[LAK ΔSCF on r²SCAN geometries] amorphous In-Zn mixed oxide with a molar In-to-Zn ratio of 1:3, O atom (neighbours Zn at 1.93 Å (which has 4 O), Zn at 2.03 Å (4 O), Zn at 2.11 Å (4 O), In at 2.15 Å (5 O); 2.37 Å from the defect) at an O vacancy with one H 3.5 Å away (charge -1; as H on metal; the missing O was bonded to 1 In and 3 Zn; the metals nearest to the vacant site are Zn at 1.5 Å, Zn at 2.0 Å, Zn at 2.1 Å, In at 2.1 Å and In at 3.5 Å) (remark: not checked against measurements; a learned potential made the glass; it may ionize in a larger cell; metals trap two of the electrons, and in HSE06 such forms are almost never as stable as charge +1; without the cell's charged background, about 0.2 eV higher per unit of positive charge): O 1s BE shift vs. mean O BE of the defect-free film = -0.33 eV
[LAK ΔSCF on r²SCAN geometries] amorphous Ga-Zn mixed oxide with a molar Ga-to-Zn ratio of 2:1, O atom (neighbours Ga at 1.80 Å (which has 4 O), Ga at 1.83 Å (4 O), Zn at 2.22 Å (5 O); 3.14 Å from the defect) at an O vacancy holding one H (charge +1; as H on metal; the missing O was bonded to 3 Ga; nearest metals Ga at 1.8 Å, Ga at 1.9 Å, Ga at 2.8 Å, Ga at 3.5 Å and Ga at 3.7 Å) (remark: not checked against measurements; a learned potential made the glass; includes a lasting rearrangement of the glass; without the cell's charged background, about 0.2 eV higher per unit of positive charge): O 1s BE shift vs. mean O BE of the defect-free film = -0.21 eV
[r²SCAN ΔSCF] InGaZnO4 quenched into the amorphous state at 270 K ps⁻¹, O atom (neighbours Ga at 1.84 Å (which has 4 O), Zn at 1.86 Å (4 O), Zn at 1.94 Å (4 O); 2.43 Å from the defect) at an O vacancy with one H 2.1 Å away (charge -1; as H on metal; the missing O was bonded to 1 Ga and 3 Zn; the metals nearest to the vacant site are Ga at 1.7 Å, Zn at 1.8 Å, Zn at 2.0 Å, Zn at 2.6 Å and Zn at 2.7 Å) (remark: not checked against measurements; a learned potential made the glass; it may ionize in a larger cell; metals trap two of the electrons, and in HSE06 such forms are almost never as stable as charge +1; includes a lasting rearrangement of the glass; without the cell's charged background, about 0.2 eV higher per unit of positive charge): O 1s BE shift vs. mean O BE of the defect-free film = -0.15 eV
[PBEsol ΔSCF on r²SCAN geometries] hexagonal lanthanum oxide, (Al_La + H_i) complex, charge +1, atom: O with 5 La at 2.42 to 2.80 Å, 3.6 Å from the defect (remark: such values missed their lab check): O 1s core-level shift relative to the same site in the perfect crystal = -0.13 eV, O 1s XPS chemical shift vs. the mean of all oxygen sites in the defect-free crystal = -0.39 eV
[PBEsol ΔSCF on HSE06 geometries] non-crystalline HfO2 layer over a non-crystalline InGaZn4O7 underlayer, O atom (bonded to 2 Zn at 1.95 to 1.97 Å and 1 Hf at 2.06 Å; 3.1 Å from the defect's centre; 0.5 Å into the amorphous InGaZn4O7 from the interface) at an O vacancy (charge 0; 2.7 Å into the amorphous InGaZn4O7 from the interface) in a stack (remark: atoms' shifts narrowly missed their lab check; one small model of the interface): O 1s binding energy shift relative to the average inside the defect-free amorphous InGaZn4O7 = -0.24 eV, O 1s initial-state shift with respect to the average binding energy in the interior of the amorphous InGaZn4O7 without the defect = -0.35 eV, final-state term in ΔE_B(O 1s), taking the interior mean of the defect-free amorphous InGaZn4O7 as zero = 0.11 eV
[PBEsol ΔSCF on r²SCAN+rVV10 geometries] (111) face of TiN with NH filling all positions of the missing next nitrogen layer, O atom (bonded to Ti of the surface; accepting an H bond from N) of reacted O3 (split into HO2 (with H from the slab, on Ti) and O (on Ti)), coverage 1.08 per nm² (remark: not checked against measurements; an idealized termination; other products may be lower): O 1s XPS BE shift (ref. O bonded to O in O3 gas, adsorbate-free surface WF added) = -10.39 eV
[HSE06 ΔSCF] GeO2 film on the Ge(001) substrate, O atom (bonded to 2 Ge at 1.72 to 1.79 Å with an angle of 136°; 4.2 Å from the defect's centre; 1.5 Å into the amorphous GeO2 from the interface) at interstitial H (charge -1; 3.9 Å into the amorphous GeO2 from the interface) in a stack (remark: atoms' shifts narrowly missed their lab check; one small model of the interface; a bond of the stack has broken): O 1s binding energy shift relative to the average inside the defect-free amorphous GeO2 = -1.09 eV
[r²SCAN ΔSCF] ordered Hf0.5Zr0.5O2 (Pc), (Ta_Hf + Y_Hf) complex, polar orthorhombic phase, Hf and Zr in alternate (001) planes, charge 0, atom: O with 1 Ta at 1.89 Å, 1 Zr at 2.24 Å and 1 Y at 2.33 Å, 1.9 Å from the defect (remark: such values missed their lab check): O 1s core-level shift relative to the same site in the perfect crystal = 0.35 eV, O 1s XPS chemical shift vs. the mean of all oxygen sites in the defect-free crystal = 0.13 eV, initial-state term of ΔE_B(O 1s) (defective minus perfect crystal, same site) = 0.47 eV, final-state relaxation contribution to the O 1s BE shift from the perfect-lattice value at the same site = -0.12 eV
[HSE06 ΔSCF on HSE06+D3(BJ) geometries] a-HfO2/ML-WSe2, O atom (bonded to 3 Hf at 2.02 to 2.11 Å; 2.7 Å from the defect's centre; 4.5 Å into the amorphous HfO2 from the other interface) at interstitial H (charge +1; 6.7 Å into the amorphous HfO2 from the interface) in a stack (remark: atoms' shifts narrowly missed their lab check; one small model of the interface; includes a wider rearrangement of the stack): O 1s binding energy shift relative to the average inside the defect-free amorphous HfO2 = 0.03 eV
[r²SCAN ΔSCF on HSE06 geometries] amorphous Al2O3 on amorphous In3GaZn2O8, O atom (bonded to 1 H at 0.98 Å, 1 Zn at 2.00 Å and 2 In at 2.11 to 2.50 Å; bonded to the added H; 6.6 Å into the amorphous In3GaZn2O8 from the other interface) at W on In's site with added H (charge +4; 7.1 Å into the amorphous In3GaZn2O8 from the interface) in a stack (remark: atoms' shifts narrowly missed their lab check; one small model of the interface; includes a wider rearrangement of the stack): O 1s chemical shift relative to the same atom in the absence of the defect = 2.97 eV
[r²SCAN ΔSCF on HSE06 geometries] Al2O3 on the cation-terminated (001) face of In0.5Ga0.5As, O atom (bonded to 2 Al at 1.71 to 2.11 Å and 1 Ga at 1.85 Å; 1.5 Å from the defect's centre; 0.9 Å into the amorphous Al2O3 from the interface) at an O vacancy (charge +2; at the interface) in a stack (remark: atoms' shifts narrowly missed their lab check; one small model of the interface; the alloy is an ordered stand-in): O 1s binding energy shift relative to the average inside the defect-free amorphous Al2O3 = -0.53 eV
[HSE06 ΔSCF on r²SCAN geometries] amorphous In-Ga mixed oxide with a molar In-to-Ga ratio of 1:5, O atom (neighbours Ga at 1.87 Å (which has 4 O), Ga at 1.88 Å (5 O), Ga at 1.90 Å (3 O); 2.64 Å from the defect) at interstitial H (charge -1; as H on metal; nearest metals Ga at 1.5 Å, Ga at 3.0 Å, Ga at 3.0 Å, Ga at 3.2 Å and Ga at 3.3 Å) (remark: not checked against measurements; a learned potential made the glass; usually not the lowest form at this charge; without the cell's charged background, about 0.2 eV higher per unit of positive charge): O 1s BE shift vs. mean O BE of the defect-free film = 0.09 eV